Calculations on HfMo2N2V (Amm2) (in the TiVMo2N2 lattice) with DFT-LDA yield a density of states within about 0.2 eV of the Fermi level of 0.592 states/eV per atom.
With DFT (PBEsol), we obtain for SrIr3Ga2 (P6/mmm) (+1.12% shear strain between [1-100] and [11-20]) (remark: doubtful) a density of states within about 0.2 eV of the Fermi level of 0.513 states/eV per atom.
Calculations on BaGa5Ir2 (Immm) (+4.5% shear deformation between [001] and [100]) with r2SCAN meta-GGA yield a density of states within about 0.2 eV of the Fermi level of 0.395 states/eV per atom, an energy relative to the unstrained cell of 3.371 meV/atom and a shear stress of 1.177 GPa.
Calculations on Ti3VWN5 (R3m) with HSE06 hybrid DFT yield a density of states within about 0.2 eV of the Fermi level of 0.350 states/eV per atom.
With r2SCAN meta-GGA, we obtain for CmPt2 (Fd-3m) (+1% uniaxial strain along [111]) a density of states within about 0.2 eV of the Fermi level of 0.394 states/eV per atom, a spin polarisation near the Fermi level of 21.57 % and a largest spin moment on one atom of 6.589 μB.
Calculations on Cu3SbTe4 (C2/m) with DFT (PBEsol) yield a density of states within about 0.2 eV of the Fermi level of 0.408 states/eV per atom.
Calculations on Al5HfNi2 (I4/mmm) (-3% equibiaxial strain in (001)) with HSE06 hybrid DFT yield a density of states within about 0.2 eV of the Fermi level of 0.199 states/eV per atom.
Calculations on AlB2 (P6/mmm) (+2% uniaxial strain along [1-100]) with r²SCAN+D3(BJ)-ATM yield a density of states within about 0.2 eV of the Fermi level of 0.115 states/eV per atom, an energy relative to the unstrained cell of 6.163 meV/atom and a uniaxial stress, positive in tension of 11.37 GPa.
Calculations on Al2C3Zr5 (R-3m) with DFT (PBEsol) yield a density of states within about 0.2 eV of the Fermi level of 0.302 states/eV per atom.
With DFT-LDA, we obtain for AlBaCoZn (R3m) (+4.5% equibiaxial strain in (11-20)) a density of states within about 0.2 eV of the Fermi level of 0.816 states/eV per atom and a mean Fermi velocity of 3.120 10⁵ m/s.
With DFT (PBEsol), we obtain for La3MgO (Pm-3m) (P = 1 GPa) a density of states within about 0.2 eV of the Fermi level of 0.758 states/eV per atom.
Calculations on Co2Ga2Se5 (P-3m1) (P = 3 GPa) with optB88-vdW (remark: doubtful) yield a density of states within about 0.2 eV of the Fermi level of 0.338 states/eV per atom.
Calculations on CO2Zr6 (P-31m) (in the Ti6CO2 lattice) with HISS yield a density of states within about 0.2 eV of the Fermi level of 0.549 states/eV per atom.
With HSEsol, we obtain for Al3W (I4/mmm) a density of states within about 0.2 eV of the Fermi level of 0.498 states/eV per atom and a mean Fermi velocity of 5.760 10⁵ m/s.
Calculations on PuGa (I4/mmm) (+1.5% uniaxial strain along [110]) with DFT-LDA (remark: doubtful: it relaxed to a cell whose proportions differ from the given one's by over 8%) yield a density of states within about 0.2 eV of the Fermi level of 1.957 states/eV per atom, a spin polarisation near the Fermi level of 60.61 %, a largest spin moment on one atom of 4.627 μB, an energy relative to the unstrained cell of 1.356 meV/atom and a uniaxial stress, positive in tension of 1.361 GPa.
Calculations on MgPd5Sn (P4/mmm) with rVV10 yield a density of states within about 0.2 eV of the Fermi level of 0.626 states/eV per atom, a shear modulus (Hill average) of 36.86 GPa, a Young's modulus (Hill average) of 100.2 GPa, an elastic constant C11 of 147.8 GPa, an elastic constant C12 of 93.43 GPa and an elastic constant C13 of 112.2 GPa.